First-principles data

Crystal, Space group, Method, Remark, Maximum zone-center phonon frequency (no LO-TO splitting) [cm-1]
FeLiGe2O6, C2/c, r2SCAN+U, has imaginary modes; without LO-TO splitting, 912
BaV(BO3)2, R-3, r2SCAN+U, without LO-TO splitting, 1220